First-principles data

[RPBE on r2SCAN+rVV10 geometries] single Mo atom on freestanding GaSe monolayer with one Se vacancy in the top Se layer (remark: the same calculation in r2SCAN+rVV10 missed its lab check): adsorption energy at the most stable site, relative to the isolated atom (positive = bound) = 4.45 eV, ΔE_min (ref. adatom on pristine sheet) = -4.14 eV
[r2SCAN with HSE06 band edges] Si, substitutional Br (remark: a charge may not be stable): (2+/+) CTL above the VBM = 0.25 eV, (2+/+) CTL below the CBM = 0.89 eV
[PBE0-D3(BJ)//ωB97X-D3(BJ)] gaseous AlMe2Br, name: bromodimethylaluminium (remark: not checked against measurements): adiabatic electron affinity (EA_a) = 0.51 eV, vertical electron detachment energy of the anion = 1.44 eV
[HSE06-D3(BJ)//r2SCAN+rVV10] α-cristobalite SiO2(101) with 4.9 single silanols per nm², etch step (*O)2SiF2 + PF3(g) → (*O)SiF3 + *OPF2 (PF3 breaking the Si-O back bond; once the site has reacted with 1 HF), 1.63 nm² cell (remark: not checked against measurements): reactant adsorption energy (negative if bound) = -0.30 eV, energy change on forming the product from the separated reactants = 0.43 eV, reaction energy E_rxn of product formation at the best site located, referenced to infinitely separated reactants = 0.15 eV
[r2SCAN + Boltzmann transport with electron-phonon scattering] B33 HfNi [Cmcm], b > c > a (remark: this method missed its lab check; the phonons aren't converged): electrical resistivity due to phonon scattering at 295 K, current along a = 21.3 μΩ·cm, ρb(295 K), phonon-limited = 29.7 μΩ·cm, ρc(295 K), phonon-limited = 28.6 μΩ·cm, 295 K lattice-scattering resistivity ρph (harmonic mean over the three principal axes) = 25.9 μΩ·cm, phonon-limited electron mean free path at 295 K, calculated as ρλ divided by the phonon-limited resistivity = 5.52 nm
[rev-vdW-DF2] Ru(cyclo-CCHCHCHCH)(C2H5)(CO)2 adsorbed on the Ru(0001) surface (remark: a ligand is bound by another atom than usual): nearest-neighbor distance from adsorbate Ru to surface Ru = 2.64 Å, shortest C-Ru distance (adsorbate C, surface Ru) = 2.02 Å, longest Ru–C bond in the adsorbed species = 2.35 Å, r_max(C–C), adsorbate-internal bonds = 1.49 Å, d_Ru–H of the adsorbed species = 1.88 Å, d_C–H of the adsorbed species = 1.20 Å
[LAK] Mg at Hf's lattice site in an m-HfO2(010) stack between TiN(001) electrodes, excess O 3.7 nm⁻², 3.2 angstrom from the electrode's outer atomic plane at interface no. 1, inside monoclinic HfO2, bonding partners 6 O, 9.4×10¹³ per square centimetre (remark: one site in one model): Bader electrons gained by the electrode from the defect = -0.75, net atomic charge of Mg from Bader analysis = 1.77 e
[r2SCAN with HSE06 band edges] sellaite (MgF2), B in an interstitial position (remark: a lower state may be missing; an unsure finite-size correction; a charge may not be stable; the host's gap may be too narrow): (3+/2+) CTL above the VBM = 5.45 eV, (3+/2+) CTL below the CBM = 4.02 eV, (2+/+) CTL above the VBM = 5.46 eV, (2+/+) CTL below the CBM = 4.01 eV
[DD-r2SCAN] zircon-type HfSiO4, substitutional Bi on the Hf site, most stable geometry for each charge state (remark: not checked against measurements): relaxation volume in charge state -1 with the Fermi level at the valence band maximum = 14.2 Å³, relaxation volume in charge state -1 with the Fermi level at the conduction band minimum = 10.4 Å³, rate of change of the formation energy with equibiaxial tensile strain in (001), charge -1, Fermi level at the top of the valence band = -298 meV/%, first derivative of the defect formation energy with respect to tensile strain, [100] uniaxial stress, q = -1, Fermi level pinned at the top of the valence band = -141 meV/%
[ωB97X-D3(BJ)] gas-phase reaction CoCp2 + SiH(NH2)3 → CoHCp + Si(NH2)3(cyclo[CHCHCHCHCH]), second reactant: a molecular model of a hydride on nitride; surface modeled: silicon nitride: distance between the newly bonded Co and H atoms in the first product = 1.57 Å, BO_Mayer(Co–H) of the new bond in product 1 = 0.98, Hirshfeld charge of Co in the first product = 0.26 e, d(Si–C) of the new bond in the second product = 1.91 Å, Mayer bond order (MBO) of the newly formed Si–C bond in the second product = 0.92, Hirshfeld charge of the silicon atom in the second product = 0.45 e
[transition-state theory on rev-vdW-DF2//r2SCAN+rVV10] Cu2O(100) model of the Cu native oxide, with 5.6 bridging OH sites per nm², reaction Mo(C6H6)2 → Mo(C6H6)* + C6H6, 1.43 nm² surface unit cell, gas-phase pressure of 10 Pa (remark: this method missed its lab check on sticking probabilities; a higher saddle may lie on the way; a lower path may exist; a structure isn't fully relaxed; an unconfirmed saddle; its electronic state is in doubt; with estimated vibrations): log10 of the net rate per site in s⁻¹ at 150 °C, ignoring competing reactions = -10.3, log10 of the net rate per site in s⁻¹ at 250 °C, ignoring competing reactions = -8.2, log10 of the net rate per site in s⁻¹ at 350 °C, ignoring competing reactions = -6.7, log10 of the net rate per site in s⁻¹ at 450 °C, ignoring competing reactions = -5.6
[r2SCAN+rVV10] lithium- and hafnium-codoped wurtzite GaN, with 8.33% and 16.7% of cation sites occupied, respectively, 0 GPa, Ga36Hf8Li4N48 quasirandom supercell, single configuration, one polar domain (remark: not checked against measurements): stiffness tensor element c11 = 286 GPa, stiffness tensor element c12 = 126 GPa, stiffness tensor element c13 = 106 GPa, stiffness tensor element c33 = 257 GPa, stiffness tensor element c44 = 78 GPa
[B3LYP-D4/C-PCM with no outer waters] monoanion [Cu(C4H5NO4)(H2O)]⁻ in water solution, T-shaped, singlet, ligand bound by 1 amine N and 1 carboxyl O; ligand, in any protonation state: L-aspartate: O–H bond length of the H with the most positive partial charge = 0.971 Å, zero-point vibrational energy (ZPVE) = 327.2 kJ mol⁻¹, coordination number of Cu = 3
[PBE0-D3(BJ)/SMD//B3LYP-D4] H2SO4-promoted aqueous-phase hydrolysis of the Si-O linkage in the Si(OH)2F-OSiH3 cluster representing SiO2, 3 extra explicit H2O, [preassociated etchant] = 1 M, associative mechanism (remark: this method missed its lab check): complexation free energy at 25 °C (reactant complex minus separated reactants) = 16.4 kJ mol⁻¹, relative Gibbs energy of TS1 (Si-O formation, 25 °C, separated reactants taken as zero) = 58.1 kJ mol⁻¹, ΔG for forming the first intermediate, an adduct, from the separate reactants at 25 °C = 40.9 kJ mol⁻¹, ΔG‡(TS2, H transfer) measured from the separated reactants at 25 °C = 59.7 kJ mol⁻¹, free energy of intermediate 2 (an adduct) with respect to the isolated reactants at 25 °C = 57.2 kJ mol⁻¹, Gibbs free energy of the third intermediate (adduct) relative to the separated reactants at 25 °C = 60.0 kJ mol⁻¹
[r2SCAN+rVV10] monolayer GeS in the SnS structure, biaxial strain of +4%, optimized from a polar starting geometry (remark: not checked against measurements): a_armchair = 4.780 Å, lattice parameter in the zigzag direction = 3.676 Å, vertical centre-to-centre distance between the highest and lowest atoms = 2.57 Å, polar metal displacement (armchair direction) = 0.804 Å, in-plane P_2D = 524 pC/m, cation effective charge over the full polar displacement = 3.6 e
[r2SCAN+rVV10] uncharged 180° domain wall in a CuInP2S6-type monolayer of CuInP2Se6, started between two rows of mobile ions, two walls per 4 cells (remark: not checked against measurements; the wall may be at a saddle, and functionals differ widely): domain-wall energy per unit length (negative when stripes are favoured) = -4.75 meV/Å, wall width (from the steepest gradient between rows) = 5.6 Å, maximum polar displacement between domain walls normalized to the single-domain value = 1